First-principles data

DFT (PBEsol) run on Nb₃Si₂ [#127], point defect Au_{Si}, on 1 of 12 sublattice sites finished: electronic density of states near the Fermi level (within about 0.4 eV) = 0.525 states/eV per atom
DFT-LDA run on Zr5N2 [P-1], neutral O interstitial, 28-atom cell finished: electronic density of states near the Fermi level (within about 0.4 eV) = 0.679 states/eV per atom